Simulation summary

compound & case & theory & remark & per-cell infrared absorption intensity summed over x and y in the surface plane [km/mol] \\
\hline
OH-terminated α-cristobalite SiO2(101) with 4.9 single Si-OH groups per nm² & band of the O-C stretch of CH3 bonded to O (the 2nd highest in wavenumber of 3 such; one mode per cell) at the reacting site before the step O-Hf(OMe)3* + H2S → O-Hf(OMe)2(SH)* + MeOH (earlier: Hf(OMe)4 monomer binds at O-H and loses OMe as MeOH), supercell cross-section 1.6 nm² & DFT (PBEsol) & not checked against measurements; rough, from few k-points & 210 \\